- (011) NaBa<sub>2</sub>Y<sub>3</sub>Ag<sub>3</sub>Te<sub>9</sub> surface [Cmcm]: r2SCAN γ<sub>surf</sub> 0.33 J/m²
- tetragonal perovskite PbTiO<sub>3</sub>: the study of doping limits (r2SCAN, against HSE06's band edges) p-type pinning energy relative to the VBM 0.24 eV, n-type pinning energy below the CBM 0.54 eV